First-principles data

Task: estimate the HSE06, with the vacuum from r2SCAN+rVV10 result for tetragonal cadmium indium sulfide(100) (I-4).
Answer: ionisation potential at the HSE06 level 7.68 eV and electron affinity χ of the lowest-energy surface calculated with HSE06 5.09 eV